DFT results

We ran r²SCAN on the 17 non-hydroxyl O atoms (those within 4 Å of the defect) at an O vacancy holding two H (charge +2; as one H on metal and a hydroxyl; the missing O was bonded to 1 Ga and 2 Zn; nearest metals Ga at 2.1 Å, Zn at 2.2 Å, Zn at 2.5 Å, Zn at 3.3 Å and Ga at 3.9 Å) in reduced-density amorphous InGaZnO<sub>4</sub> (ρ = 5.53 g cm⁻³) (remark: not checked against measurements; a learned potential made the glass; without the cell's charged background, about 0.2 eV higher per unit of positive charge) and found that its mean initial-state ΔE<sub>B</sub>(O 1s) relative to the same atoms with no defect is 0.25 eV.